- HfO4Zr [Pc, No. 7]: PBE0@PBE computed minimum direct energy gap 6.523 eV
- C7Si6Ti [R3m, No. 160]: GFN1-xTB (tight binding) computed minimum direct energy gap 0.819 eV
- Mo2SeTe3 [P3m1, No. 156], -2% uniaxial strain along [0001]: GW (G0W0@PBE) computed minimum direct energy gap 0.993 eV
- HfLi8O6 [R-3, No. 148], +3% biaxial strain in the (0001) plane: HSEsol computed minimum direct energy gap 6.910 eV
- S8Sn3Zr [R-3m, No. 166], +1.6% uniaxial strain along [0001]: PBE computed minimum direct energy gap 0.675 eV
- AgYSi2O6 [P4/mmm], at 4 GPa: GLLB-SC computed minimum direct energy gap 6.808 eV
- NaCl-type CdS: B3LYP computed minimum direct energy gap 2.956 eV [measured: CdS (hexagonal, P63mc): band gap = 2.42 eV]
- Cu6TaNbTe8 [P-42m]: PBEsol computed minimum direct energy gap 1.258 eV